HfZrSi2O8 (I-4m2, no. 119), Fe_Si center (site 2 of 2), 25% Fe doping by PBE0 => calculated gap between filled and empty levels 0.000 eV, net spin moment of the cell 4 μB, largest spin moment on one atom 3.525 μB
Ge4Se3S, Sb_S center in a sheet, 1/4 substitution by HSE06 (remark: doubtful: the step to a band edge, which was taken from another method's bands, may not hold here) => calculated gap between filled and empty levels 0.000 eV
In2PAs (C222, no. 21), Si_As center, biaxial ε_∥ = +1% in (110) ({100} in cubic indices), 1/8 substitution by PBE+D3 => calculated gap between filled and empty levels 0.000 eV
Ga2AlN3 (Immm, no. 71), C_N center (site 2 of 2), 16.7% C doping by LDA => calculated gap between filled and empty levels 0.000 eV
Cd4S3Te (P3m1, no. 156), Cl_S center (site 2 of 3), 1/12 substitution by GGA-PBEsol => calculated gap between filled and empty levels 0.000 eV
TaVO5 (Pnma, no. 62), Zr_Ta center, 1/4 substitution by GGA-PBEsol => calculated gap between filled and empty levels 0.000 eV
Cd2Hg4S3Te3 (P3m1, no. 156) by LAK => calculated gap between filled and empty levels 0.000 eV
YPtBi (F-43m), neutral Bi vacancy, 24-atom cell by MS2 => calculated gap between filled and empty levels 0.000 eV
Hg2Zn3S2Se3 (Cm, no. 8), Al_Hg center (next to 3 S and 1 Se), 1/6 substitution by GGA-PBEsol (remark: doubtful: the moment doesn't fit the electron count, so bands are partly filled on this k-mesh) => calculated gap between filled and empty levels 0.000 eV
HfZrSn2S4Se4 (C2/m), N substituting for S (next to 2 Sn and 1 Zr), 8.33% N by PBE+D3(BJ) => calculated gap between filled and empty levels 0.000 eV
Sc5GaN6 (P-3m1, no. 164), neutral F_i center, 48-site supercell by GGA-PBEsol => calculated gap between filled and empty levels 0.000 eV
KLiTa2O6 (R3, no. 146), neutral Li_Ta center (site 2 of 2), 30-site supercell by GGA-PBEsol => calculated gap between filled and empty levels 0.000 eV
Sn2SeTe (R-3m, no. 166), S_Se center, 1/7 substitution by SCAN => calculated gap between filled and empty levels 0.000 eV
Ge3Si3N8 (R3), C substituting for N (next to 3 Si), 1 in 16 by AM05 => calculated gap between filled and empty levels 0.566 eV
Hf2P2S (P-3m1, no. 164), neutral V_S center, 30-site supercell by GGA-PBEsol => calculated gap between filled and empty levels 0.000 eV
InGaN2 (Cm), C substituting for N (site 6 of 6), 1 in 18 by PW91 => calculated gap between filled and empty levels 0.000 eV
Sn5SiGe6 (P3m1, no. 156), Sb_Ge center (site 1 of 6), 16.7% Sb doping by LDA => calculated gap between filled and empty levels 0.000 eV
Ge2Si7C3 (Cm, no. 8) by LDA => calculated gap between filled and empty levels 0.035 eV
Sn2Si3Ge5 (Imm2) by LDA => calculated gap between filled and empty levels 0.000 eV
WMoSeTe3 (P3m1, no. 156), neutral V_Se center, 24-site supercell by PBE0 (remark: doubtful: the run may have ended in a false, metastable or unconverged electronic or spin state) => calculated gap between filled and empty levels 0.000 eV, net spin moment of the cell 0.500 μB, largest spin moment on one atom 0.195 μB
Sn2Ge5Si (P3m1) by LAK => calculated gap between filled and empty levels 0.000 eV
In6Te3Se2S (P3m1, no. 156), Ga_In center (site 2 of 6), 1/24 substitution by PBE+D3(BJ) => calculated gap between filled and empty levels 0.103 eV
phenacite-type trigermanium tetranitride, C_N center (site 1 of 2), 6.25% C doping by HSE06@PBE => calculated gap between filled and empty levels 2.043 eV, net spin moment of the cell 1 μB, largest spin moment on one atom 0.245 μB
Sc3InN4 (P4/mmm, no. 123), C_N center (next to 1 In and 5 Sc), 1/16 substitution by LDA (remark: doubtful: the moment doesn't fit the electron count, so bands are partly filled on this k-mesh) => calculated gap between filled and empty levels 0.000 eV